When monoclinic GeSiN2O (space group Cc) is calculated with PBEsol, the cell parameter a is 9.148 Å, the length of lattice vector b is 5.646 Å, the cell parameter along the c axis is 4.991 Å, the density is 3.729 g/cm^3, the nearest-neighbor distance averaged over all atoms is 1.699 Å and the angle between the a and c axes of the conventional cell is 90.69 °. When As_{Te} in ZnTe (dopant: As, 25%) is calculated with PBE, the cell parameter a is 6.034 Å, the average distance from the dopant site to its 4 nearest neighbors is 2.450 Å and the change in average atomic volume is -6.146 %.